First-principles data

According to PBEsol, Si-doped antipolar orthorhombic Pbca HfO₂ with 9.38% of the cation sites occupied by Si (zero stress, one Hf₂₉Si₃O₆₄ special quasirandom structure (SQS)) (remark: not checked against measurements; the polar phase is strongly distorted) has a relative energy (polar Pca2_1 phase = 0) of 38.2 meV per formula unit.
At the LDA level, m-phase Hf₀.₅Zr₀.₅O₂ (P21/c) containing gallium at 6.25% and tantalum at 6.25% of all cations (zero stress, one Hf₁₄Zr₁₄Ga₂Ta₂O₆₄ special quasirandom structure (SQS)) (remark: not checked against measurements) shows a relative energy (polar Pca2_1 phase = 0) of -41.0 meV per formula unit.
At the HSE06 on r2SCAN+rVV10 geometries level, 6.25% Si-substituted monoclinic HfO₂, P21/c, with dopant layers occupying successive neighbouring cation planes perpendicular to c of the polar phase (fully relaxed Hf₃₀Si₂O₆₄ supercell) (remark: not checked against measurements) shows a relative energy (polar Pca2_1 phase = 0) of -49.7 meV per formula unit.
According to LDA, Lu/Nb-codoped ZrO₂ in the antipolar Pbca phase, 3.12 cation% Lu and 3.12 cation% Nb (zero stress, one Zr₃₀LuNbO₆₄ special quasirandom structure (SQS)) (remark: not checked against measurements) has a relative energy (polar Pca2_1 phase = 0) of -13.7 meV per formula unit.
According to LDA, aluminum and scandium co-doped monoclinic HfO₂ (P21/c) on 6.25% and 6.25% of cation sites respectively, with 3.12% of O sites vacant for charge compensation (zero stress, one Hf₂₈Al₂Sc₂O₆₂ special quasirandom structure (SQS)) (remark: not checked against measurements) has a relative energy (polar Pca2_1 phase = 0) of -42.9 meV per formula unit.
At the PBEsol level, t-phase HfO₂ (space group P42/nmc) (under no external stress) (remark: the same calculation in r2SCAN+rVV10 missed its lab check) shows a relative energy (polar Pca2_1 phase = 0) of 75.3 meV per formula unit.
According to HSE06 on r2SCAN+rVV10 geometries, monoclinic (P21/c) HfO2 with W on 6.25% of the cation sites and compensating vacancies on 3.12% of the cation sites (stress-free, one quasi-random Hf29W2O64 cell) (remark: not checked against measurements) has a relative energy (polar Pca2_1 phase = 0) of -69.8 meV per formula unit.
At the HSE06 on r2SCAN+rVV10 geometries level, antipolar orthorhombic (Pbca) Hf0.5Zr0.5O2 with Gd on 6.25% of the cation sites, Si on 3.12% of the cation sites and compensating vacancies on 1.56% of the O sites (stress-free, one quasi-random Zr15Hf14Gd2SiO63 cell) (remark: not checked against measurements) shows a relative energy (polar Pca2_1 phase = 0) of 0.5 meV per formula unit.
At the r2SCAN level, La/Ta-codoped ZrO₂ in the antipolar Pbca phase, 6.25 cation% La and 6.25 cation% Ta (zero stress, one Zr₂₈La₂Ta₂O₆₄ special quasirandom structure (SQS)) (remark: not checked against measurements) shows a relative energy (polar Pca2_1 phase = 0) of -10.1 meV per formula unit.
At the LDA level, orthorhombic antipolar Hf₀.₅Zr₀.₅O₂ (space group No. 61, Pbca) containing zinc on 3.12% of its cation sites and charge-balancing oxygen vacancies on 1.56% of its O sites (zero stress, one Zr₁₆Hf₁₅ZnO₆₃ special quasirandom structure (SQS)) (remark: not checked against measurements) shows a relative energy (polar Pca2_1 phase = 0) of -11.1 meV per formula unit.
At the PBEsol level, antipolar orthorhombic (Pbca) ZrO2 with Ga on 3.12% of the cation sites, Sc on 3.12% of the cation sites and compensating vacancies on 1.56% of the O sites (stress-free, one quasi-random Zr30GaScO63 cell) (remark: not checked against measurements) shows a relative energy (polar Pca2_1 phase = 0) of -5.5 meV per formula unit.
At the LDA level, tetragonal Hf₀.₅Zr₀.₅O₂ (P42/nmc) whose cation sites are 12.5% La and 6.25% Ce and whose O sites are 3.12% vacant for charge compensation (zero stress, one Hf₁₃Zr₁₃La₄Ce₂O₆₂ special quasirandom structure (SQS)) (remark: the same calculation in r2SCAN+rVV10 missed its lab check; the polar phase is strongly distorted; the tetragonal cell is distorted, and is tetragonal only on average) shows a relative energy (polar Pca2_1 phase = 0) of -24.0 meV per formula unit.
At the LDA level, monoclinic (P21/c) Hf0.5Zr0.5O2 with S on 3.12% of the anion sites (zero stress, one Hf₁₆Zr₁₆O₆₂S₂ special quasirandom structure (SQS)) (remark: not checked against measurements) shows a relative energy (polar Pca2_1 phase = 0) of -51.7 meV per formula unit.
According to HSE06 on r2SCAN+rVV10 geometries, tetragonal (P42/nmc) HfO2 with Sc on 6.25% of the cation sites, compensating vacancies on 1.56% of the O sites and uncompensated vacancies on 1.56% of the O sites (stress-free, one quasi-random Hf30Sc2O62 cell) (remark: the same calculation in r2SCAN+rVV10 missed its lab check; the tetragonal cell is distorted, and is tetragonal only on average) has a relative energy (polar Pca2_1 phase = 0) of 43.4 meV per formula unit.
According to PBEsol, Al,F-codoped t-HfO₂ (P42/nmc) with 12.5% Al on the cation sublattice and 6.25% F on the anion sublattice (zero stress, one Hf₂₈Al₄O₆₀F₄ special quasirandom structure (SQS)) (remark: the same calculation in r2SCAN+rVV10 missed its lab check; a more distorted form of the stress-free polar phase is lower; the tetragonal cell is distorted, and is tetragonal only on average) has a relative energy (polar Pca2_1 phase = 0) of -14.0 meV per formula unit.
At the HSE06 on r2SCAN+rVV10 geometries level, the non-polar Pbcn phase of HfO₂ with 3.12% of the cations replaced by Gd and 3.12% by Ta (zero stress, one Hf₃₀GdTaO₆₄ special quasirandom structure (SQS)) (remark: not checked against measurements) shows a relative energy (polar Pca2_1 phase = 0) of -7.3 meV per formula unit.
According to LDA, Ga-doped, O-deficient tetragonal Hf₀.₅Zr₀.₅O₂ (P42/nmc) with Ga on 18.8% of cation sites and compensating vacancies on 4.69% of O sites (zero stress, one Hf₁₃Zr₁₃Ga₆O₆₁ special quasirandom structure (SQS)) (remark: the same calculation in r2SCAN+rVV10 missed its lab check; the tetragonal cell is distorted, and is tetragonal only on average) has a relative energy (polar Pca2_1 phase = 0) of -62.3 meV per formula unit.
At the LDA level, antipolar orthorhombic (Pbca) Hf0.5Zr0.5O2 with Al on 12.5% of the cation sites, Ti on 6.25% of the cation sites and compensating vacancies on 3.12% of the O sites (stress-free, one quasi-random Hf13Zr13Al4Ti2O62 cell) (remark: not checked against measurements; a more distorted form of the stress-free polar phase is lower) shows a relative energy (polar Pca2_1 phase = 0) of 1.8 meV per formula unit.
At the r2SCAN+rVV10 level, P42/nmc-phase HfO₂ with 75% Zr on the cation sublattice, dopants filling neighbouring cation planes one by one, the planes normal to the c axis of the polar phase (fully relaxed Zr₂₄Hf₈O₆₄ supercell) (remark: this method missed its lab check) shows a relative energy (polar Pca2_1 phase = 0) of 40.5 meV per formula unit.
According to HSE06 on r2SCAN+rVV10 geometries, Si-doped monoclinic HfO₂ (P21/c) with 3.12% of cation sites doped and uncompensated O vacancies on 1.56% of O sites (zero stress, one Hf₃₁SiO₆₃ special quasirandom structure (SQS)) (remark: not checked against measurements) has a relative energy (polar Pca2_1 phase = 0) of -69.1 meV per formula unit.
According to r2SCAN+rVV10, antipolar orthorhombic (Pbca) Hf0.5Zr0.5O2 with Y on 12.5% of the cation sites, Ge on 6.25% of the cation sites and compensating vacancies on 3.12% of the O sites (stress-free, one quasi-random Hf13Zr13Y4Ge2O62 cell) (remark: not checked against measurements) has a relative energy (polar Pca2_1 phase = 0) of 0.5 meV per formula unit.
According to r2SCAN, Ba-doped m-ZrO₂ (P21/c), 6.25 cat% Ba, with 3.12% compensating O vacancies (zero stress, one Zr₃₀Ba₂O₆₂ special quasirandom structure (SQS)) (remark: not checked against measurements) has a relative energy (polar Pca2_1 phase = 0) of -23.2 meV per formula unit.
According to r2SCAN+rVV10, vacancy-compensated antipolar Pbca-HfO₂ (6.25 cation% Y, 3.12 cation% Ti, 1.56% of O sites vacant) (zero stress, one Hf₂₉Y₂TiO₆₃ special quasirandom structure (SQS)) (remark: not checked against measurements) has a relative energy (polar Pca2_1 phase = 0) of -18.8 meV per formula unit.
According to r2SCAN, Lu/Ta-codoped Hf₀.₅Zr₀.₅O₂ in the antipolar Pbca phase, 6.25 cation% Lu and 6.25 cation% Ta (zero stress, one Hf₁₄Zr₁₄Lu₂Ta₂O₆₄ special quasirandom structure (SQS)) (remark: not checked against measurements) has a relative energy (polar Pca2_1 phase = 0) of -13.1 meV per formula unit.